First-principles data

triclinic NH<sub>4</sub>Te<sub>2</sub>·NH<sub>3</sub> [P1, No. 1] was studied in r2SCAN+rVV10, where its reflectance dip wavelength equals 680 nm and its reflectivity at the dip equals 13 %.
cubic SrUF<sub>6</sub> [Fm-3m, No. 225] was studied in r2SCAN+U, where its atomic volume equals 24 Å3/atom.